1. In₂GaTe₂Se in P3m1, (0001) biaxial strain, ε = -3%: GGA-PBEsol DOS near EF (about ±0.2 eV) 0.403 states/eV per atom, mean in-plane normal stress in the tension-positive convention -1.840 GPa
2. Ta₃Nb₃C₄N₂ in Pm: r²SCAN atomic volume 12.0 Å3/atom
3. HfTi₃O₈ in Pm, (001) biaxial strain, ε = +1%: PET-OMAD-S (machine-learned potential) atomic volume 17.5 Å3/atom
4. ScF3 in R-3c: GGA-PBEsol static relative permittivity 8.1